When randomly distributed substitutional Hf on Ta sites in Ta (tantalum) (space group Im-3m) (12.0 defects per 100 lattice sites) is calculated with PBEsol, the shortest distance from Hf to the nearest Hf is 2.91 Å, the shortest distance from Hf to the nearest Ta is 2.78 Å and the shortest distance from Ta to the nearest Ta is 2.70 Å.
When randomly placed Hf atoms on Al sites in Al (space group Fm-3m) (2.9 per 100 lattice sites) is calculated with PBEsol, the shortest distance from Hf to the nearest Hf is 2.92 Å, the shortest distance from Hf to the nearest Al is 2.82 Å and the shortest distance from Al to the nearest Al is 2.79 Å.